Computed values

Calculations on Al2InF9 in No. 164 with PBEsol (remark: doubtful: the cell and its end members may not have kept one structure) yield an energy of mixing from AlF3 and InF3 in the Pm-3m structure of 18.39 meV/atom.